Simulation summary

| Compound | Theory | Remark | Reaction barrier measured from the adsorbed reactant [eV] |
|---|---|---|---|
| the reaction CHCCHC* → CCHCC* + H* on Ru(10-15) | optB88-vdW//rev-vdW-DF2 | the same calculation in rev-vdW-DF2 missed its lab check | 0.81 |
| the reaction CH2NC* → CHNC* + H* on Mo(111) | optB88-vdW//rev-vdW-DF2 | the same calculation in rev-vdW-DF2 missed its lab check | 0.44 |